Simulation summary

bare bixbyite In2O3(111), recoil ejection of In from the surface, kick 25° from the outward normal at a random open azimuth to the In atom, which has 5 In-O bonds to the surface and lies 0.87 Å below the highest atom, 1.78 nm² cell at 0 K, one trajectory after a recoil of 17.47 eV
functional: r2SCAN molecular dynamics
F_restoring on In at t = 11.42 fs: 2.70 eV/Å
F_restoring on In at t = 22.16 fs: 3.20 eV/Å
F_restoring on In at t = 33.76 fs: 2.37 eV/Å
F_restoring on In at t = 46.1 fs: 2.79 eV/Å
F_restoring on In at t = 59.28 fs: 3.41 eV/Å
F_restoring on In at t = 73.63 fs: 1.57 eV/Å